DFT results

crystal	space group	functional	remark	energy separation to the next conduction band at the CBM [eV]	highest hole effective mass in any crystal direction [m_e]	minimum energy separation to the next conduction band for states near the CBM [eV]
NaBiF₆	R3̄, No. 148	r²SCAN+rVV10	or more	5.00	50	5.00